Compound  Space group  Theory  Density [g cm⁻³]  Mean nearest-neighbor separation [Å]  Unit cell dimension a [Å]  Cell length b [Å]  c [Å]  Interaxial angle β in the conventional cell [°]
Ge2 Pb4 S3 Se3  No. 12  hybrid DFT (HSE06)  6.922  2.787  18.27  4.122  8.563  103.5